r2SCAN meta-GGA gives F at a Σ = 19 (116)[11̄0] symmetric tilt GB in body-centred cubic Mo (most stable interstitial site, one solute atom per 0.61 nm²) (remark: this method missed its lab check) an E_seg relative to a substitutional site in bulk Mo (negative if bound) of -3.15 eV.